Computed values

compound, system, method, remark, work function φ [eV]
GeBiSbS4, "two-dimensional crystal, uniaxially strained in-plane by +4%, normal to a shortest lattice vector, remaining dimensions unchanged", DFT (LDA), doubtful, 6.37
TiSnSe4, "two-dimensional crystal, in-plane εxx = εyy = +0.75%", DFT-PBE, -, 5.67
VGe2As, "two-dimensional crystal, in-plane εxx = εyy = -0.5%", DFT-PBEsol, -, 4.45
BiInSe3, two-dimensional crystal, DFT (LDA), doubtful, 6.03